{"formula": "LaScCu4", "sg": "P6/mmm", "xc": "r2SCAN", "density of states within about 0.4 eV of the Fermi energy [states/eV per atom]": 0.659}
{"formula": "Ti2AlSn", "sg": "P4/mmm", "case": "neutral aluminum monovacancy, supercell of 32 atoms", "xc": "HSE06", "density of states within about 0.4 eV of the Fermi energy [states/eV per atom]": 0.515}